1. HfO₆Rb₂Sb₂ [C2/m]: r2SCAN+rVV10 electron effective mass m* 1.10 m_e
2. I₂Yb [P3̄m1]: r2SCAN+rVV10 shifted to the HSE06 gap direct absorption onset at α = 1 μm⁻¹ 3.12 eV, theoretical absorption onset relative to the band gap 0.10 eV, direct absorption onset at α = 10 μm⁻¹ 3.20 eV, direct-transition absorption coefficient α(589 nm) 0.00 per μm, η_max of an ideal 0.5 μm thick solar cell (direct transitions only) 3.1 %